Q: What does r2SCAN meta-GGA give for Cl migration by the interstitial mechanism in TaSi2 (P6222) (at the highest saddle for diffusion within the (001) plane, Cl next to 2 Si and 3 Ta, host Si displaced off the lattice sites)?
A: The shortest Cl-Si distance is 2.24 Å, the shortest Cl-Ta distance is 2.25 Å, the distance of Cl from the nearest ideal Si site (a vacated one) is 1.45 Å and the length of Cl's hop is 2.60 Å.